Computed values

## SiO$_2$N in No. 43
r²SCAN results
density: 2.00 g/cm³
energy above competing phases: 13 meV/atom
cohesive energy: 6.04 eV/atom

## Cu$_3$MnO$_5$ in No. 63
the learned potential PET-OMATPES, at its own relaxed structure and not DFT's results
volume in a learned potential, at its own relaxed structure: 9.44 Å³ per atom
formation energy in a learned potential, at its own relaxed structures: -1.054 eV per atom
energy above rivals in a learned potential, at its own relaxed structures: 116 meV per atom

## TiNbO$_4$ in No. 109
r²SCAN+U results
formation energy: -3.11 eV per atom

## RbAu in No. 63
GGA-PBE results
density: 6.19 g/cm³
cohesive energy: 2.21 eV/atom
measured: RbAu (CsCl type, Pm-3m): density 6.78 g/cm³

## Cs$_2$InGaH$_4$ in No. 51
r²SCAN results
volume: 24.6 Å³ per atom

## BaCuSeF in No. 129
r²SCANh results
net magnetic moment: 0.00 μB per atom

## PmRu$_2$P$_2$ in No. 139
r²SCAN results
bulk modulus: 141 GPa

## BiCoTe in P213
r²SCAN results
formation energy: 0.00 eV per atom